First-principles data

| Crystal | Space group | System | Functional | Remark | Result |
|---|---|---|---|---|---|
| In$_{4}$P$_{3}$Bi | No. 215 | - | r²SCAN | - | lowest zone-centre optic mode frequency (negative when imaginary) 47.12 cm-1 |
| Zr2BiSb | R3m | -2.25% uniaxial strain along [0001] | GGA-PBEsol | - | volume 24.9 Å³/atom |
| KNaYScS$_{4}$ | No. 10 | - | r2SCAN+D3(BJ) | - | formation energy from the elements -2.16 eV per atom |
| BeHg$_{3}$S$_{2}$Se$_{2}$ | No. 42 | +2% biaxial strain in the (001) plane, other dimensions held | GGA-PBEsol | - | lowest zone-centre optic mode frequency (negative when imaginary) 25.88 cm-1 |
| ordered BaS$_{0.75}$Te$_{0.25}$ | No. 47 | - | r²SCAN | - | formation energy from the elements -2.32 eV per atom |
| H$_{2}$Pb$_{2}$SOI$_{2}$ | No. 8 | - | DD-r2SCANH | - | calculated E$_{g}$ 3.16 eV |
| Co2Sn3Pb | Fmm2 | - | r2SCAN+SOC | - | volume 18.6 Å³/atom |
| Pb2Nb2O7 | Cmc21 | - | SevenNet-0 (machine-learned potential) | - | lowest zone-centre optic mode frequency (negative when imaginary) 11.69 cm-1 |
| Ta$_{10}$PdPt | No. 12 | - | OFR2 | doubtful: it includes the strain energy of another functional's geometry | formation energy from the elements -0.16 eV per atom |
| Ca2Fe2Ge2C | C2/m | - | PET-OMat-S (machine-learned potential) | - | G$_{Hill}$ 48.75 GPa; aggregate Young's modulus Y (VRH) 119.6 GPa; ν (Hill average) 0.227; longitudinal wave speed c$_{L}$ in a polycrystal 5.314 km s⁻¹; transverse acoustic velocity v$_{T}$ in polycrystalline form 3.157 km s⁻¹; θ$_{D}$ from elastic constants 405.3 K |
| Cs$_{2}$RbPF$_{6}$ | No. 225 | - | HSE12s+SOC | - | calculated min. direct gap 5.328 eV; harmonic mean of the directional hole effective masses 1.829 m_0; G$_{Hill}$ 12.20 GPa; aggregate Young's modulus Y (VRH) 32.61 GPa; C$_{11}$ 61.92 GPa; C$_{12}$ 18.75 GPa |
| AsSeO | No. 139 | - | HSE06 | without LO-TO splitting | highest Γ-point phonon frequency 407 cm-1 |
| Co$_{3}$Ga$_{2}$Ge$_{2}$ | No. 71 | - | HSE03 | - | volume 12.8 Å³/atom |
| ordered Cs$_{0.5}$K$_{0.5}$Br | No. 166 | at 3 GPa | r²SCAN | - | ε(0) 4.3 |
| Ba$_{2}$Mg$_{2}$CuAg | No. 74 | - | r²SCAN | - | density 4.403 g/cm3; average nearest-neighbor distance 3.007 Å; length of lattice vector a 6.422 Å; b lattice parameter 6.442 Å; unit-cell edge length c 18.04 Å; mean bond length at the Cu site for 4-fold coordination 2.756 Å |
| ordered ZnS$_{0.75}$Te$_{0.25}$ | No. 25 | - | r²SCAN | - | calculated E$_{g}$ 1.70 eV |